Simulation summary

* wurtzite cadmium selenide, (10-10) face, film 11.2 angstroms in thickness: PBE (remark: doubtful: it includes the strain energy of another functional's geometry) E_surf 0.23 J/m²
* trigonal TiSiC2 (space group P3m1), (11-20) face, film 4.8 angstroms in thickness: PET-OMAD-S+D3(BJ) (machine-learned potential) E_surf 2.64 J/m²
* orthorhombic ZrMoIr2Si2 (space group Pmc21), (010) face, film 7.2 angstroms in thickness: PBEsol E_surf 2.77 J/m²
* orthorhombic thorium digermanide (ThGe2) (space group Cmcm), (001) face, film 6.0 angstroms in thickness: PET-MAD-S 1.6 (machine-learned potential) E_surf 1.14 J/m²